First-principles data

crystal & symmetry & system & theory & remark & result \\
\hline
MoFeAl6 & C2/m & (010) surface, 7.3 Å film & PBEsol & doubtful & surface energy 1.80 J/m² \\
cubic Sn$_3$Si$_5$ & P-43m & - & PBEsol & - & hole mass (harmonic mean over directions) 0.159 m_e; energy of mixing from Si and Sn in the Fd-3m structure 138.7 meV/atom \\